[DFT (r2SCAN)] MgZn7O8 (P3m1), -1.5% biaxial strain in the (0001) plane: lowest optical phonon at the zone centre (negative if imaginary) = 88.39 cm⁻¹, mean electronic relative permittivity = 4.049, long-wavelength refractive index (mean over directions) = 2.012
[hybrid DFT (HSE06)] NaKTeBr4Cl2 (C2, monoclinic): lowest optical phonon at the zone centre (negative if imaginary) = 20.85 cm⁻¹